[WC] HgZn3S2Se2 in Amm2: hole effective mass m_h* harmonically averaged over directions = 0.212 m_e
[PBE] ScMn6Ge6 in P6/mmm: magnetization M = 0.9 μB per atom
[PBEsol] Au2PdSn2Sb in P-4m2: enthalpy of formation = -0.1 eV per atom
[SevenNet-0 (machine-learned potential)] Mg2SSe in P-4m2: Voigt–Reuss–Hill shear modulus = 18.57 GPa, Young's modulus (Voigt–Reuss–Hill average) = 49.49 GPa, single-crystal elastic constant C11 = 79.37 GPa, single-crystal elastic constant C12 = 25.22 GPa, single-crystal elastic constant C13 = 42.13 GPa, single-crystal elastic constant C33 = 66.58 GPa
[PBEsol] Ge3As4 in P-43m: bulk modulus = 56 GPa
[PBE] NiCu5Al2 in R-3m: density of electronic states g(E) within roughly 0.2 eV on either side of the Fermi level = 0.319 states/eV per atom
[PBEsol] Cs3BiSbI9 in P3m1: enthalpy of formation = -1.3 eV per atom
[PBEsol] TiSi3O8 in P-4m2 (remark: doubtful): hole effective mass m_h* harmonically averaged over directions = 1.534 m_e